Simulation summary

When La$_{2}$O$_{4}$ (space group C2/m) is calculated with the study of doping limits (r²SCAN, against HSE06's band edges), the p-type doping limit above the valence-band top is 0.52 eV.
When zinc-blende ZnS (space group F-43m) is calculated with the study of doping limits (r²SCAN, against HSE06's band edges), the p-type doping limit above the valence-band top is -0.36 eV, the n-type doping limit below the conduction-band bottom is 0.11 eV and the lower doping limit is -0.36 eV.